First-principles data

- K3CrPu2Te6 [C2/m]: HSE06 hybrid DFT calculated smallest direct gap 1.02 eV
- Tl2UPuSe4 [P2/m]: HSE06 hybrid DFT calculated smallest direct gap 1.37 eV
- Ca₇Cu₁₇O₂₄ [Pm, monoclinic]: HSE06 hybrid DFT calculated smallest direct gap 3.09 eV
- Zr₂OsPtBi₂ [I4̄2d, tetragonal]: r2SCAN meta-GGA calculated smallest direct gap 0.41 eV, calculated energy gap including spin-orbit interaction 0.28 eV
- K₃RuCl₂F₆ [P3̄m1, trigonal]: HSE06 hybrid DFT calculated smallest direct gap 2.09 eV
- Tl2ZnGeS4 [I-42m]: HSE06 hybrid DFT calculated smallest direct gap 1.24 eV, calculated energy gap including spin-orbit interaction 1.03 eV, calculated smallest same-k valence-to-conduction gap with SOC 1.03 eV
- PtSiP [Pbca]: r2SCAN meta-GGA calculated smallest direct gap 0.23 eV, calculated energy gap including spin-orbit interaction 0.25 eV
- Rb2CuMgCl5 [Cmc21]: HSE06 hybrid DFT calculated smallest direct gap 3.88 eV, calculated energy gap including spin-orbit interaction 3.83 eV
- BaNiScS₃ [Cmcm, orthorhombic]: HSE06 hybrid DFT calculated smallest direct gap 1.00 eV
- Ge2TeSe [R-3m]: GW (G0W0 from HSE06) calculated smallest direct gap 0.58 eV, Z factor at the valence band edge 0.78, CBM quasiparticle weight Z 0.78, calculated energy gap including spin-orbit interaction 0.44 eV, calculated smallest same-k valence-to-conduction gap with SOC 0.46 eV
- HgBeS2 [P-4m2]: r2SCAN meta-GGA calculated smallest direct gap 1.48 eV, calculated energy gap including spin-orbit interaction 1.47 eV
- FrLiZnS2 [I-4m2]: HSE06 hybrid DFT calculated smallest direct gap 3.44 eV, calculated energy gap including spin-orbit interaction 3.35 eV, calculated smallest same-k valence-to-conduction gap with SOC 3.35 eV